Calculated properties

r2SCAN predicts that Mn2GeO4 (manganese orthogermanate) (space group I-42d, No. 122) has a calculated energy gap of 1.7 eV.
r2SCAN predicts that Mg3Au2Al5 (space group C2/c) has a calculated energy gap of 0.0 eV.
r2SCAN+rVV10 gives ScSb3S6 (space group P4/mmm, No. 123) a calculated energy gap of 0.0 eV.
HSE06 predicts that Na4Mn2Sc3RhS10 (space group P3m1, No. 156) has a calculated energy gap of 2.4 eV.